r²SCAN+rVV10 gives tetrakis(dimethylamido)titanium adsorbed on clean Ru(0001) (1.01 nm² supercell) (remark: crowded by its periodic images) an E_ads of the molecule (negative = bound) of -3.74 eV.
DFT (r2SCAN) predicts that Si_{Al}-C_{O} in alpha-Al2O3 (charge -1, C1 symmetry, local vibrational mode: the highest of 2, mainly a stretch of Si-C) has a fraction of the mode's kinetic energy localized on the defect's C atom of 0.82, a fraction of the mode's kinetic energy localized on the defect's Si atom of 0.11, a fraction of the mode's kinetic energy on one Al atom 1.86 Å from the defect C atom of 0.02 and a vibration angle of the defect's C atom with respect to the c-axis of 53 degrees.
hybrid DFT (HSE06) predicts that O_{i}-O_{i} in monoclinic ZrO2 (global-minimum configuration found for each charge state) (remark: the supercell may bias an open shell's anisotropy; not checked against measurements) has a thermodynamic transition level ε(+2/+1) relative to the valence band maximum at a hydrostatic volumetric strain of -1.5% of 1.250 eV, a thermodynamic transition level ε(+2/+1) relative to the valence band maximum at a hydrostatic volumetric strain of +1.5% of 1.252 eV, a Fermi level above EV at which the stable charge state changes between +2 and +1, with -2% biaxial strain in the (001) plane of 1.285 eV, a Fermi level above EV at which the stable charge state changes between +2 and +1, with +2% biaxial strain in the (001) plane of 1.208 eV, a (+2/+1) charge transition level above the VBM at -1% strain under uniaxial stress along [100] of 1.246 eV and a (+2/+1) charge transition level above the VBM at +1% strain under uniaxial stress along [100] of 1.241 eV.
harmonic transition-state theory on optB88-vdW//rev-vdW-DF2 predicts that the reaction CH3CO* → CH3C* + O* on Al-terminated RuAl(100) (remark: the same calculation in rev-vdW-DF2 missed its lab check on barriers) has a log10 of the rate constant of the forward reaction in s⁻¹ at 200 °C of 6.8, a log10 of the rate constant of the forward reaction in s⁻¹ at 300 °C of 7.8, a log10 of the rate constant of the forward reaction in s⁻¹ at 400 °C of 8.5 and a log10 kb (s⁻¹ per site, unit coverages) at 300 °C of 8.5.
scalar-relativistic MP2 gives an isolated pair of neutral Si and Ag atoms (lowest electronic state found, relative to the separate atoms) (remark: not checked against measurements) a pair potential V(r) at r = 0.2 Å of 11691.5 eV, a pair potential V(r) at r = 0.25 Å of 7179.7 eV, a pair potential V(r) at r = 0.3 Å of 4749.2 eV, a pair potential V(r) at r = 0.35 Å of 3311.3 eV, a pair potential V(r) at r = 0.4 Å of 2339.2 eV and a pair potential V(r) at r = 0.45 Å of 1673.9 eV.
r²SCAN+rVV10 gives a Mo atom (in ClMoO2; bonded to 2 O and Cl, and to 2 N of the surface) of the adsorbed product of the step N-H* + MoO2Cl2 → N-MoO2Cl* + HCl on GaN(10-10), with one NH2 on each top Ga and one H on each top N (coverage 1.01 per nm²) (remark: the product may have lower forms) a smallest bond length d(Mo–O) of 1.69 Å, a length of the longest molybdenum–oxygen bond of 1.73 Å, an interatomic distance between bonded Mo and Cl atoms of 2.39 Å, a closest Mo–N contact distance to the surface of 1.93 Å, a largest Mo(adsorbate)–N(surface) bond distance of 2.30 Å and a vertical distance above the highest heavy atom of the adsorbate-free surface of 1.2 Å.
HSE06-D3(BJ)//r²SCAN+rVV10 predicts that the reaction O-H* + Si2Cl6 → O-Si(SiCl3)Cl2* + HCl (first ligand exchange; SiCl3 = trichlorosilyl) on a-SiO2 surface, OH coverage 4.1 nm⁻² (1.45 nm² surface cell) (remark: r2SCAN+rVV10 missed its lab check on barriers; one patch of a glass that a learned potential made) has an activation barrier from the adsorbed state of 0.94 eV, a transition-state energy relative to the separated reactants of -0.03 eV, an energy barrier of the reverse surface reaction, from adsorbed products of 1.05 eV and an overall barrier height, largest energy difference between any state and a later, higher one, counting desorption of 0.94 eV.
hybrid DFT (HSE06) gives Tc at the Ga position in InGaZnO<sub>4</sub> [P2/m, #10] (Ga and Zn ordered in rows, charge +2, spin 1, about Cs symmetry, nucleus: O with 1 Tc at 1.94 Å and 3 In at 2.25 to 2.31 Å, 1.94 Å from the atom with the most spin) a Fermi contact hyperfine coupling a_iso of ¹⁷O of -2.25 MHz, an anisotropic part b of the ¹⁷O hyperfine interaction (A∥ = a_iso + 2b) of 4.56 MHz, a CQ(¹⁷O) of -2.60 MHz, a quadrupole asymmetry parameter of 0.06, a net unpaired spin inside the atomic Voronoi polyhedron of 0.106 electrons and a l = 0 projected spin population in the atom's PAW sphere of 0.001 electrons.
r²SCAN+rVV10 gives a rhodium film strained to the in-plane lattice constant of bare TiC(100) (remark: this method missed its lab check on wetting) a differential formation energy per atom of monolayer 1, unstrained bulk metal reference (wetting if negative) of 0.53 eV, a formation energy per atom of monolayer 2 relative to the unstrained bulk metal of 0.28 eV, a formation energy per atom of monolayer 3 relative to the unstrained bulk metal of 0.23 eV, a difference in surface energy between the 1 ML-covered and clean substrate, film atoms referenced to the bulk metal of 0.92 J/m² and a mean adatom binding energy in the first ML, gas-phase atom reference (positive = bound) of 5.25 eV.
PBE0-D3(BJ)//ωB97X-D3(BJ) gives the gas-phase dissociative ionization e⁻ + Mo(C4H6)(CO)3 → Mo(CO)3 + 1,3-C4H6⁺ + 2 e⁻ (ligand: butadiene) (remark: not checked against measurements) an Eth (thermochemical, 0 K) of 11.01 eV.
PBE0-D3(BJ)//ωB97X-D3(BJ) gives the gas-phase dissociative electron attachment e⁻ + Si(OH)(OtBu)3 → Si(OH)(OtBu)2⁻ + OtBu (remark: not checked against measurements) an Eth (thermochemical, 0 K) of 3.96 eV.
RPBE//rev-vdW-DF2 gives NH2N* dissociation to NHN* + H* at the (211) surface of rhodium an energy barrier for the surface reaction from the adsorbed initial state of 0.68 eV.
LAK on r²SCAN geometries gives an O atom (neighbours Zn at 1.87 Å (which has 4 O), Zn at 1.89 Å (4 O), Zn at 2.01 Å (3 O), Zn at 2.16 Å (4 O); 2.58 Å from the defect) at an O vacancy holding one H (charge -1; as H on metal; the missing O was bonded to 2 Ga and 1 Zn; nearest metals Ga at 1.6 Å, Ga at 1.7 Å, Zn at 2.1 Å, Zn at 2.6 Å and Zn at 3.5 Å) in Ga-Zn-O in the amorphous phase (Ga:Zn at. ratio 1:2) (remark: such values missed their lab check; a learned potential made the glass; metals trap two of the electrons, and in HSE06 such forms are almost never as stable as charge +1) a ¹⁷O quadrupolar coupling constant C_Q of 2.65 MHz and a η (EFG) of 0.44.
DFT (PBEsol) gives LuIr3B2 [P6/mmm, hexagonal] (relaxed using the r2SCAN functional) a ballistic-limit conductance per cross-sectional area, current crossing the (0001) plane of 0.692 ×10¹⁵ S/m², a ballistic-limit conductance per cross-sectional area, current crossing the (10-10) plane of 0.337 ×10¹⁵ S/m², a ballistic-limit conductance per cross-sectional area, current crossing the (11-20) plane of 0.339 ×10¹⁵ S/m² and a ballistic-limit conductance per cross-sectional area, current crossing the (10-11) plane of 0.627 ×10¹⁵ S/m².
transition-state theory on rev-vdW-DF2//r²SCAN+rVV10 (no better than guessing on published processes) gives the initial uptake of (cyclopentadienyl)tris(dimethylamido)hafnium after the inhibitor 2,2,6,6-tetramethyl-3,5-heptanedione (enol) (100 Pa; a layer with a one-molecule gap in each cell wherever it stays) on bare Cu(111) versus amorphous HfO2 with 6.7 OH per nm² (precursor at 10 Pa) (remark: this method missed its lab check on sticking probabilities; first steps on ideal surfaces, not a film's selectivity; one patch of a glass that a learned potential made; this approach missed its lab check on selectivity; uptake on Cu(111) may be too high) a log10 of the uptake rate ratio of Cu(111) to HfO2 at 150 °C of 0.9.
r²SCAN on HSE06 geometries predicts that V_{O} in HfZrO4 [Pc, monoclinic] (polar orthorhombic phase, Hf and Zr in alternate (001) planes, charge +1, spin 1/2, on the O site with 1 Hf and 2 Zr at a mean 2.11 Å, about C1 symmetry, nucleus: O with 2 Zr at 2.06 to 2.13 Å and 1 Hf at 2.15 Å, 2.13 Å from the atom with the most spin) has a CQ(¹⁷O) of 0.78 MHz and a net unpaired spin inside the atomic Voronoi polyhedron of 0.046 electrons.
RPBE gives chlorine at the coincidence-lattice interface of copper (111) with the nitrogen-terminated (111) face of TiN (Γ = 1/0.66 atoms/nm², 4:3 interface supercell, twisted by 30°, TiN lattice strained -2.4% and -2.4%) (remark: not checked against measurements; an idealized interface, with no sites tried inside the TiN) an E_seg at the most favorable segregation site, relative to a substitutional site in bulk Cu (negative if bound) of -0.53 eV.
B3LYP-D4/C-PCM with no outer waters gives [Ag(C3H4N2)(OH)] in water (linear, singlet, ligand bound by 1 ring N, protonated at ring N; ligand, in any protonation state: imidazole) a max. harmonic vib. freq. of 3800 cm⁻¹.
PBEsol on HSE06 geometries predicts that B_{Si} in hafnon (HfSiO4) (charge +1, spin 1, about C2v symmetry, nucleus: Hf with 8 O at 2.07 to 2.46 Å, 2.46 Å from the atom with the most spin) (remark: a lower, rearranged state exists; another electronic state than HSE06's; the isotropic part lacks core polarization) has an A_iso(¹⁷⁷Hf) of -12.7 MHz and a ¹⁷⁷Hf anisotropic hyperfine parameter b (A∥ = a + 2b) of -1.07 MHz.
LAK on r²SCAN geometries predicts that an O atom (bonded to 3 Ga; 3.00 Å from the defect) at an O vacancy (charge +2; the missing O was bonded to 1 In and 3 Ga; nearest metals In at 2.0 Å, Ga at 2.2 Å, Ga at 2.4 Å, Ga at 2.8 Å and Ga at 3.3 Å) in In-Ga-O in the amorphous phase (In:Ga at. ratio 1:5) (remark: such values missed their lab check; a learned potential made the glass; includes a lasting rearrangement of the glass) has a ¹⁷O quadrupolar coupling constant C_Q of 5.24 MHz.
transition-state theory on HSE06-D3(BJ)//r²SCAN+rVV10 gives the reaction SiH3* + H* → SiH2* + H2(g) (elimination from an adsorbed fragment; the group's H leaves with the other site's H) at the two atoms of one dimer (Ge-SiH3 and Ge-H) on otherwise H-covered Ge(001)-2×1 (2.56 nm² cell) (remark: not checked against measurements; a spin crossing wasn't calculated) a log10 of the rate coefficient for crossing the barrier, in s⁻¹, at 300 °C of -5.7, a log10 of the rate coefficient for crossing the barrier, in s⁻¹, at 400 °C of -2.5 and a log10 of the rate coefficient for crossing the barrier, in s⁻¹, at 500 °C of -0.1.
ωB97M-V//r²SCAN+rVV10 gives the reaction Hf* + F* + Zn(C2H5)2(g) → Hf(C2H5)* + ZnF(C2H5)(g) at a top Hf atom (originally bonded to 6 F) on amorphous form of HfF4 (1.39 nm² surface cell) (remark: not checked against measurements; one site of one small amorphous model) a ligand-uptake reaction energy of 1.05 eV.
rev-vdW-DF2 gives NbH3Cp2 adsorbed on Si-terminated NbSi2(10-12) precovered with 4.9 I per nm² (surface cell area 2.05 nm²) (remark: this method missed its lab check on clean surfaces; the surface itself rearranges) an E_ads (negative if bound) of -1.11 eV and a change in adsorbate binding energy from the clean surface (positive = weakened, negative = strengthened) of 0.40 eV.
r²SCAN-D4/SMD//B3LYP-D4 gives the breaking of the Si-O bond in a cluster model of SiO2, Si(OSiH3)(OH)2-OSiH3, by HF with H3O⁺ participation in the aqueous phase (microsolvated by 3 additional H2O, c(preassociated etchant) = 1 mol/L, associative path) (remark: this method missed its lab check) a ΔG(separated reactants → adduct IM3) at 25 °C of 41.0 kJ mol⁻¹, a ΔG(isolated reactants → Si–O cleavage TS4) at 25 °C of 44.2 kJ mol⁻¹ and a Gibbs energy ΔG of the post-reactive complex relative to the reactants at infinite separation (25 °C) of 18.6 kJ mol⁻¹.
r²SCAN on HSE06 geometries predicts that Zn_{Si} in Si (charge -1, spin 1/2, about Cs symmetry, nucleus: Si with 4 Si at 2.36 Å, 7.73 Å from the atom with the most spin, mean of 2 alike) (remark: the isotropic part lacks core polarization) has an A_iso(²⁹Si) of -6.55 MHz and an axial spin-dipolar term b of the ²⁹Si A-tensor (A∥ = a_iso + 2b) of -1.76 MHz.
DFT (r2SCAN) gives tetragonal P42/nmc HfO2 with Sc and Nb substituting 6.25% and 6.25% of the cations, respectively (cell and ions relaxed to zero stress, single Hf28Sc2Nb2O64 SQS cell) (remark: the same calculation in r2SCAN+rVV10 missed its lab check; the tetragonal cell is distorted, and is tetragonal only on average; the cell is held, and may deform if free; linear only in small fields; functionals disagree widely) a mean static dielectric constant at fixed strain of 51.8, a smallest principal static relative permittivity, strain-clamped of 18.1, an intermediate principal static dielectric constant at constant strain of 57.7 and a largest principal static εr at constant strain of 79.6.
ωB97M-V/SMD//B3LYP-D4 gives the aqueous cleavage of the Hf-N bond of Hf(OH)3-NH2 (a cluster model of the oxidised surface of a nitride of Hf) by HF with H3O⁺ (3 further explicit waters, etchant at 1 mol/L, its parts already together, a path on which the metal first binds the new group) (remark: this method missed its lab check; includes the metal's uptake of water; the metal may hold too few waters) an electronic energy of the reactant complex relative to the isolated reactants of -241.5 kJ mol⁻¹, an electronic energy ΔE of the first TS (formation of the hafnium-fluorine bond) with the isolated reactants as zero of -212.1 kJ mol⁻¹, a ΔEel of the intermediate vs. separated reactants (scissile bond intact, new non-aqua ligand on the metal) of -283.8 kJ mol⁻¹, a ΔE(TS2, Hf–N cleavage) relative to separated reactants of -220.8 kJ mol⁻¹ and a ΔEel(separated reactants → product complex) of -287.9 kJ mol⁻¹.
optB88-vdW//rev-vdW-DF2 gives the splitting of surface-bound SiHF3 into surface-bound SiHF2 and one fluorine adatom on the silicon/titanium-terminated (131) face of C54 TiSi2 (a-axis shortest, c-axis longest) (remark: the same calculation in rev-vdW-DF2 missed its lab check; the barrier may be too low, as DFT didn't follow the whole path) an energy barrier for the surface reaction from the adsorbed initial state of 0.06 eV and a transition-state energy relative to the gas-phase reactant of -1.26 eV.
rev-vdW-DF2 gives the band of the O-H stretch of hydrogen-bonded OH bonded to Si (one mode per cell) at the reacting site after the step O-H* + SiMe3(NMe2) → O-SiMe3* + HNMe2 on 4H-SiC(0001) with one Si–OH bond at every outermost Si atom (cell area 1.0 nm²) (remark: an idealized termination; the product may have lower forms) a harmonic normal-mode frequency of 3602 cm⁻¹.
PBEsol ΔSCF on r²SCAN+rVV10 geometries predicts that a surface In atom (bonded to 3 O and 4 F; 1.9 Å below the surface's top heavy atom) of bixbyite-phase In2O3 (111) surface after fluorination (10.1 × 10¹⁴ F atoms/cm²) (remark: its lab check passed, but had no case like this; one of several forms of this termination) has an In 3d5/2 chemical shift referenced to the substrate's own In 3d5/2 line of 0.59 eV.
RPBE gives the coincidence interface of Cu(111) with bcc Ta(110) (coincidence lattice with 14:10 surface cells, θ = 10.2°, ε(Ta) = 3.1%, -2.7%) (remark: not checked against measurements; an idealized interface) a work of separation for cohesive failure in the Cu, leaving its interfacial layer bonded to the other side of 2.19 J/m².
r²SCAN+rVV10 predicts that the reaction BuCHCH2 → C6H11* + H* (by C-H scission, on the surface's metal atoms; BuCHCH2 = 1-hexene) on pristine (100) surface of TiN (1.16 nm² supercell) (remark: this method missed its lab check on barriers) has a transition-state energy relative to the separated reactants of 0.47 eV.